We ran r²SCAN on MgCa2F6 (P42/mnm) (300 K) and found that its lattice thermal conductivity along the a axis is 5.0 W m-1 K-1, its LTC along the b-axis is 5.0 W m-1 K-1 and its lattice thermal conductivity along the c axis is 5.2 W m-1 K-1.

We ran r²SCAN on CuAg2SbS4 (I-42m) (300 K) and found that its lattice thermal conductivity along the a axis is 1.0 W m-1 K-1, its LTC along the b-axis is 1.0 W m-1 K-1 and its lattice thermal conductivity along the c axis is 0.72 W m-1 K-1.

We ran r²SCAN+U+rVV10 on Cs3V2Cl9 (P63/mmc) (at 300 K) and found that its phonon thermal conductivity (κ_ph) is 0.60 W m-1 K-1, its isotopically pure κ_ph is 0.60 W m-1 K-1, its phonon thermal conductivity κ_ph in grains of size 100 nm is 0.50 W m-1 K-1, its phonon thermal diffusivity D_ph is 0.43 mm²/s, its ρc_v is 1.38 MJ/(m³ K) and its heat-capacity-weighted anharmonic phonon linewidth as a percentage of frequency is 5.1.

When ordered CdTe0.2S0.8 (R3m) (300 K) is calculated with r²SCAN+rVV10, the phonon thermal conductivity (κ_ph) is 3.6 W m-1 K-1, the isotopically pure κ_ph is 3.7 W m-1 K-1, the phonon thermal conductivity κ_ph in grains of size 100 nm is 2.5 W m-1 K-1, the phonon thermal diffusivity D_ph is 2.5 mm²/s, the ρc_v is 1.45 MJ/(m³ K) and the heat-capacity-weighted anharmonic phonon linewidth as a percentage of frequency is 1.6.